{"compound": "Tc2ZnO8", "space_group": "P-3m1", "method": "r2SCAN+rVV10", "minimum Tc–O interatomic distance [Å]": 1.69, "minimum Zn–O interatomic distance [Å]": 2.04}
{"compound": "K3U2NpO9", "space_group": "P-3m1", "method": "r2SCAN", "minimum Np–O interatomic distance [Å]": 2.14, "minimum U–O interatomic distance [Å]": 2.15, "minimum K–O interatomic distance [Å]": 3.04}
{"compound": "Na2Sn3F8", "space_group": "P1", "method": "r2SCAN", "minimum Sn–F interatomic distance [Å]": 2.04, "minimum Na–F interatomic distance [Å]": 2.21}
{"compound": "YGdO2Br2", "space_group": "P4mm", "method": "r2SCAN+rVV10", "minimum Y–O interatomic distance [Å]": 2.23, "minimum Gd–O interatomic distance [Å]": 2.26, "minimum Gd–Br interatomic distance [Å]": 3.16, "minimum Y–Br interatomic distance [Å]": 3.17}
{"compound": "UCaAs2", "space_group": "R-3m", "method": "r2SCAN+rVV10", "minimum U–As interatomic distance [Å]": 2.90, "minimum Ca–As interatomic distance [Å]": 3.02}
{"compound": "IrSr4", "space_group": "Fdd2", "method": "r2SCAN", "minimum Sr–Ir interatomic distance [Å]": 2.87}
{"compound": "C14H8Br2N2O2Re", "space_group": "P-1", "method": "r2SCAN+rVV10", "minimum H–C interatomic distance [Å]": 1.08, "minimum C–O interatomic distance [Å]": 1.15, "minimum N–C interatomic distance [Å]": 1.33, "C–C nearest-neighbor distance [Å]": 1.36, "minimum Re–C interatomic distance [Å]": 1.90, "minimum Re–Br interatomic distance [Å]": 2.51}
{"compound": "AlGaMgGe", "space_group": "Pm", "method": "r2SCAN", "minimum Mg–Ge interatomic distance [Å]": 2.75, "minimum Ga–Al interatomic distance [Å]": 2.76}
{"compound": "Al3In2FeY3", "space_group": "P-62m", "method": "r2SCAN", "minimum Fe–Al interatomic distance [Å]": 2.72, "minimum In–Al interatomic distance [Å]": 2.87, "minimum Y–Fe interatomic distance [Å]": 2.89}
{"compound": "MgBaP", "space_group": "P4/nmm", "method": "r2SCAN+rVV10", "minimum Mg–P interatomic distance [Å]": 2.59, "minimum Ba–P interatomic distance [Å]": 3.43}
{"compound": "Sn2ZnRhSr", "space_group": "P4/nmm", "method": "r2SCAN", "minimum Rh–Sn interatomic distance [Å]": 2.61, "minimum Zn–Sn interatomic distance [Å]": 2.79, "minimum Sr–Sn interatomic distance [Å]": 3.46}
{"compound": "LaPoI", "space_group": "Pmmn", "method": "r2SCAN+rVV10", "minimum La–I interatomic distance [Å]": 3.19, "minimum La–Po interatomic distance [Å]": 3.26}